We ran PBE on a neutral vacancy on the C sublattice in tetragonal Ti2CN (space group P4/mmm) (32-atom supercell) and found that its mean outward shift of the defect site's first shell of neighbours is 0.091 Å and its largest shift of a host atom is 0.097 Å.

We ran r²SCAN on a neutral vacancy on the N sublattice (site 3 of 4) in monoclinic Ge3Si3N8 (space group C2) (28-atom supercell) and found that its mean outward shift of the defect site's first shell of neighbours is -0.039 Å and its largest shift of a host atom is 0.280 Å.

We ran PBE on a neutral vacancy on the Si sublattice (site 1 of 2) in tetragonal YSi2TaO8 (space group I-4m2) (36-atom supercell) and found that its mean outward shift of the defect site's first shell of neighbours is -0.244 Å and its largest shift of a host atom is 0.518 Å.

When a neutral Rb vacancy in Rb2MoAgCl6 (space group Fm-3m) (30-atom cell) is calculated with PBEsol, the mean outward shift of the defect site's first shell of neighbours is 0.071 Å and the largest shift of a host atom is 0.123 Å.